Computed values

With r2SCAN and r2SCAN+rVV10, we obtain for AlCdSbTe in R3m a static dielectric constant of 11. With DFT (r2SCAN), we obtain for BiGd3O7 in Cmcm an average Gd vibrational frequency ωav of 128 cm^-1, an average Bi vibrational frequency ωav of 167 cm^-1 and an average O vibrational frequency ωav of 389 cm^-1. With DFT (r2SCAN), we obtain for RhGaCa2O5 in Cmc21 a largest phonon frequency in the Brillouin zone of 700 cm^-1, an ωLO,max at Γ of 700 cm^-1, an average phonon frequency of 346 cm^-1, a first-moment Debye temperature of 664 K, a maximum phonon gap of 0 cm^-1 and a zero-point energy of 64.3 meV atom⁻¹. Calculations on holes in Y4Zr3O12 in P-1 with r2SCAN + spin-orbit coupling yield a Seebeck coefficient S at T = 300 K and doping concentration 1e+18 cm⁻³ of 713 μV K⁻¹, a Seebeck coefficient S at T = 300 K and doping concentration 1e+19 cm⁻³ of 515 μV K⁻¹, a Seebeck coefficient S at T = 300 K and doping concentration 1e+20 cm⁻³ of 320 μV K⁻¹ and a Seebeck coefficient S at T = 300 K and doping concentration 1e+21 cm⁻³ of 144 μV K⁻¹. With r2SCAN+rVV10 and HSE06, we obtain for EuCsAsS3 in P21/c a largest ωLO among the polar modes of 383 cm^-1. With DFT (r2SCAN), we obtain for Ag3AsO4 in C2/c a F_vib(50 K) of 52 meV atom⁻¹, a F_vib(100 K) of 47 meV atom⁻¹, a F_vib(200 K) of 29 meV atom⁻¹, a F_vib(298 K) of 2 meV atom⁻¹, a F_vib(600 K) of -120 meV atom⁻¹ and a F_vib(1000 K) of -337 meV atom⁻¹. With r2SCAN + spin-orbit coupling, we obtain for p-type transport in BaCa6O17P4 in R-3m (remark: The holes are so heavy that they may hop rather than move in bands, which the calculation assumes) a maximum power factor divided by relaxation time at 300 K of 8.0 ×10¹⁰ W/(m K² s), a maximum power factor divided by relaxation time at 600 K of 6.9 ×10¹⁰ W/(m K² s) and a maximum power factor divided by relaxation time at 900 K of 5.5 ×10¹⁰ W/(m K² s). With r2SCAN+U, we obtain for Ta2Mn2Mg2O9 in P-3c1 an rms atomic displacement of magnesium per Cartesian direction at 298 K of 0.075 Å, an rms atomic displacement of manganese per Cartesian direction at 298 K of 0.078 Å, an rms atomic displacement of tantalum per Cartesian direction at 298 K of 0.059 Å and an rms atomic displacement of oxygen per Cartesian direction at 298 K of 0.076 Å. Calculations on CuTi2O10P2 in P21/c with DFT (r2SCAN) yield a F_vib(50 K) of 89 meV atom⁻¹, a F_vib(100 K) of 88 meV atom⁻¹, a F_vib(200 K) of 81 meV atom⁻¹, a F_vib(298 K) of 67 meV atom⁻¹, a F_vib(600 K) of -5 meV atom⁻¹ and a F_vib(1000 K) of -153 meV atom⁻¹. Calculations on Mo2MnS4 in C2/m with hybrid DFT (HSE06) yield an ε∞ of 12.5, an index of refraction of 3.54, a birefringence of 1.106, a sub-gap reflectivity R of 0.313 and a clamped-ion polarisability of 22.7 Å³ per formula unit. Calculations on YCl3 in C2/m (at 300 K) with r2SCAN+rVV10 yield a cubic anharmonic force as a percentage of the harmonic force at classical thermal displacements of 22, a percent of heat-carrying phonon scattering due to four-phonon processes of 30 and a percentage contribution of tunneling to thermal conductivity of 14. Calculations on Cr4FeLiO8 in F-43m with r2SCAN+U yield an average Li vibrational frequency ωav of 413 cm^-1, an average Fe vibrational frequency ωav of 265 cm^-1, an average Cr vibrational frequency ωav of 322 cm^-1 and an average O vibrational frequency ωav of 484 cm^-1. With DFT (r2SCAN), we obtain for ZnCaSbF in P4/nmm a F_vib(50 K) of 28 meV atom⁻¹, a F_vib(100 K) of 24 meV atom⁻¹, a F_vib(200 K) of 3 meV atom⁻¹, a F_vib(298 K) of -30 meV atom⁻¹, a F_vib(600 K) of -171 meV atom⁻¹ and a F_vib(1000 K) of -419 meV atom⁻¹. With DFT (r2SCAN), we obtain for WAlLaO6 in P312 (remark: signs depend on the cell's orientation) a piezoelectric charge constant (d14) of -20.2 pC/N and a piezoelectric charge constant (d22) of -3.5 pC/N. With DFT (r2SCAN), we obtain for Ga3Co2Mn in P4/mmm a F_vib(50 K) of 34 meV atom⁻¹, a F_vib(100 K) of 31 meV atom⁻¹, a F_vib(200 K) of 15 meV atom⁻¹, a F_vib(298 K) of -11 meV atom⁻¹, a F_vib(600 K) of -135 meV atom⁻¹ and a F_vib(1000 K) of -358 meV atom⁻¹. Calculations on ZnBaF4 in Cmc21 with DFT (r2SCAN) (remark: signs depend on the cell's orientation) yield a r42^el of 0.05 pm/V, a r33^el of 0.01 pm/V, a r13^el of 0.02 pm/V, a r23^el of 0.05 pm/V and a r51^el of 0.02 pm/V. Calculations on Dy2CdTe4 in Fd-3m (at 300 K) with r2SCAN+rVV10 yield a lattice component of thermal conductivity (κl) of 2.1 W/m·K, an isotope-pure lattice thermal conductivity (LTC) of 2.1 W/m·K, a lattice thermal conductivity of a polycrystal with 100 nm grains of 1.1 W/m·K, a lattice component of thermal diffusivity of 1.8 mm²/s, a CV per unit volume of 1.16 MJ/(m³ K) and a heat-capacity-weighted anharmonic phonon linewidth as a percentage of frequency of 2.1. Calculations on p-type transport in Ba2CaB2O6 in C2/m with r2SCAN + spin-orbit coupling yield a Seebeck coefficient S at T = 900 K and doping concentration 1e+18 cm⁻³ of 825 μV K⁻¹, a Seebeck coefficient S at T = 900 K and doping concentration 1e+19 cm⁻³ of 627 μV K⁻¹, a Seebeck coefficient S at T = 900 K and doping concentration 1e+20 cm⁻³ of 429 μV K⁻¹ and a Seebeck coefficient S at T = 900 K and doping concentration 1e+21 cm⁻³ of 232 μV K⁻¹. Calculations on Ni2ZnAgF8 in C2/m (at 600 K) with r2SCAN+U yield a median mean free path of heat carriers of 4.2 nm, a median group speed of heat-conducting phonon modes of 2.4 km/s and a median relaxation time τ of the heat carriers of 1.6 ps. With DFT (r2SCAN), we obtain for MgB4 in Pnma a conduction-band Fröhlich electron–phonon coupling constant of 0.724, an electron-polaron binding energy Eb of 26 meV, a conduction-band polaron mass of 0.65 m₀, a Fröhlich coupling constant α for holes of 0.546, a polaronic binding energy of a hole of 18 meV and a hole polaron effective mass of 0.29 m₀. With DFT (r2SCAN), we obtain for BaGeTeO6 in P-31c an rms atomic displacement of barium per Cartesian direction at 298 K of 0.092 Å, an rms atomic displacement of germanium per Cartesian direction at 298 K of 0.070 Å, an rms atomic displacement of tellurium per Cartesian direction at 298 K of 0.066 Å and an rms atomic displacement of oxygen per Cartesian direction at 298 K of 0.088 Å. With r2SCAN+U, we obtain for NiZnLa2O6 in R-3 (at 300 K) a lattice component of thermal conductivity (κl) of 2.4 W/m·K, an isotope-pure lattice thermal conductivity (LTC) of 2.4 W/m·K, a lattice thermal conductivity of a polycrystal with 100 nm grains of 2.1 W/m·K, a lattice component of thermal diffusivity of 0.81 mm²/s, a CV per unit volume of 2.90 MJ/(m³ K) and a heat-capacity-weighted anharmonic phonon linewidth as a percentage of frequency of 3.4. With r2SCAN + spin-orbit coupling, we obtain for AgCuAl2Te4 in I-42m (remark: The undoped crystal's own electrons and holes change the coefficient by 10 μV/K or more up to 10¹⁸ per cm³ at 900 K, and the second set's often at heavier doping and lower temperature too. Those values hang on the gap, and on giving electrons and holes the same relaxation time. r2SCAN usually makes a gap too narrow. HSE06 gives these bands a gap of 1.30 eV) an undoped conductivity σ divided by scattering time τ at 600 K of 0.00049 ×10¹⁸ per Ω m s and an undoped conductivity σ divided by scattering time τ at 900 K of 0.020 ×10¹⁸ per Ω m s. With r2SCAN + spin-orbit coupling, we obtain for cubic antiperovskite BiSr3N (remark: The undoped crystal's own electrons and holes change the coefficient by 10 μV/K or more up to 10¹⁸ per cm³ at 600 K and up to 10¹⁹ at 900 K, and the second set's often at heavier doping and lower temperature too. Those values hang on the gap, and on giving electrons and holes the same relaxation time. r2SCAN usually makes a gap too narrow. HSE06 gives these bands a gap of 0.58 eV) an intrinsic carrier concentration at 300 K of 4.9e+15 cm^-3, an intrinsic carrier concentration at 600 K of 5.5e+17 cm^-3 and an intrinsic carrier concentration at 900 K of 3.8e+18 cm^-3. With r2SCAN + spin-orbit coupling, we obtain for p-type transport in Zn2Ag2TeO6 in C2/m (remark: The undoped crystal's own electrons and holes change the coefficient by 10 μV/K or more up to 10¹⁸ per cm³ at 900 K, and the second set's often at heavier doping and lower temperature too. Those values hang on the gap, and on giving electrons and holes the same relaxation time. r2SCAN usually makes a gap too narrow. HSE06 gives these bands a gap of 2.12 eV) a Seebeck coefficient S at T = 600 K and doping concentration 1e+18 cm⁻³ of 704 μV K⁻¹, a Seebeck coefficient S at T = 600 K and doping concentration 1e+19 cm⁻³ of 506 μV K⁻¹, a Seebeck coefficient S at T = 600 K and doping concentration 1e+20 cm⁻³ of 308 μV K⁻¹ and a Seebeck coefficient S at T = 600 K and doping concentration 1e+21 cm⁻³ of 122 μV K⁻¹. With DFT (r2SCAN), we obtain for VGa3O7 in R3m a largest phonon frequency in the Brillouin zone of 1042 cm^-1, an ωLO,max at Γ of 1042 cm^-1, an average phonon frequency of 398 cm^-1, a first-moment Debye temperature of 763 K, a maximum phonon gap of 117 cm^-1 and a zero-point energy of 74.0 meV atom⁻¹. With DFT (r2SCAN), we obtain for PdAuTeO6 in C2/c a u_rms(Te) along a at 298 K of 0.061 Å, a u_rms(Te) along b at 298 K of 0.060 Å, an rms vibrational amplitude of tellurium in the c direction at 298 K of 0.073 Å, a u_rms(O) along a at 298 K of 0.084 Å, a u_rms(O) along b at 298 K of 0.084 Å and an rms vibrational amplitude of oxygen in the c direction at 298 K of 0.093 Å. With r2SCAN + spin-orbit coupling, we obtain for p-type transport in BiLaBa2O6 in C2/m a Seebeck coefficient S at T = 900 K and doping concentration 1e+18 cm⁻³ of 868 μV K⁻¹, a Seebeck coefficient S at T = 900 K and doping concentration 1e+19 cm⁻³ of 670 μV K⁻¹, a Seebeck coefficient S at T = 900 K and doping concentration 1e+20 cm⁻³ of 472 μV K⁻¹ and a Seebeck coefficient S at T = 900 K and doping concentration 1e+21 cm⁻³ of 277 μV K⁻¹. With DFT (r2SCAN), we obtain for IrLu6O12 in R-3 a specific heat capacity at 300 K of 0.265 J/g·K. Calculations on kaolinite Al2Si2O9H4 with r2SCAN+rVV10 and r2SCAN yield a maximum longitudinal piezoelectric modulus e of 0.77 C m⁻², a magnitude of dh of 5.2 pC/N, a highest electromechanical coupling constant K² (thickness mode) of 10.5 % and a highest e31,f under substrate clamping of 0.67 C m⁻². With DFT (r2SCAN), we obtain for Na2Ba2B10O17(OH)2 in C2 (at 300 K) a 50% thermal conductivity accumulation frequency of 65 cm^-1 and a 90% thermal conductivity accumulation frequency of 314 cm^-1. Calculations on Mo2LuFrO8 in P-3m1 with r2SCAN+U yield an enthalpy of formation of -2.5 eV per atom.